Simulation summary

Task: estimate the r2SCAN+rVV10 result for the etch step *Hf + *OH + HF(g) + NH3(g) → *Hf-F + H2O(g) + NH3(g) (HF turning OH into H2O, with NH3 as the proton's relay) on hydroxylated (-111) facet of monoclinic HfO2 carrying 2.3 terminal OH per nm², 2.3 bridging OH per nm² and 2.3 H2O per nm² (in-plane supercell area: 1.31 nm2) (remark: the saddle covers only a later part of the step).
Answer: zero-point energy correction to the activation barrier, measured from the initial state of the path -0.10 eV and ΔZPE‡ (separated reactants → TS) 0.13 eV

Q: What does r2SCAN+rVV10 give for the etch step (*NH)(*O)2SiF + CH3F(g) → (*O)2SiF2···*NH(CH3) (CH3F adding across the Si-N back bond; NH in place of one of the site's O neighbours) on α-cristobalite SiO2(101) with 4.9 single silanols per nm² (1.63 nm² cell)?
A: The ΔZPE of activation from the adsorbed state is -0.04 eV, the ΔZPE‡ (separated reactants → TS) is 0.00 eV, the ZPVE correction to the adsorption energy before reaction is 0.04 eV and the zero-point vibrational energy correction to the reaction energy, separated reactants to product is 0.14 eV.

Task: estimate the r2SCAN+rVV10 result for the reaction Cl* + H* → HCl(g) (recombinative desorption) at two neighbouring rebonded atoms at a step's foot (Si-Cl and Si-H) on otherwise Cl-covered Si(001)-2×1 with rebonded SB steps (4.73 nm² cell) (remark: the saddle may be that of another motion).
Answer: zero-point vibrational energy correction to the barrier height -0.05 eV

Task: estimate the r2SCAN+rVV10 result for the reaction B2H6(g) → BH3* + BH3(g) (dissociative adsorption; one BH3 stays on the Ge rest atom) at an adatom and the nearest rest atom (bare Ge and bare Ge) on unpassivated Ge(111)-2×2 surface with germanium adatoms (1.66 nm² simulation cell) (remark: the saddle covers only part of the step).
Answer: zero-point vibrational energy (ZPVE) correction to the barrier height, measured from the adsorbed state -0.07 eV and difference in zero-point energy between the transition state and the separated reactants -0.04 eV

Task: estimate the r2SCAN+rVV10 result for the reaction Si3H8(g) + H* → SiH3* + Si2H6(g) (exchange with a surface group; the molecule's Si atom gives one of its own H atoms to the leaving group, and takes the surface's) at a surface Si atom on H-passivated Si(001)-(2×1) with one Ge atom immediately below the reaction site (2.36 nm² simulation cell).
Answer: zero-point vibrational energy (ZPVE) correction to the barrier height, measured from the adsorbed state -0.05 eV, difference in zero-point energy between the transition state and the separated reactants -0.02 eV, change in zero-point energy on adsorption, before reaction 0.03 eV and change in zero-point energy from the separated reactants to the separated products 0.00 eV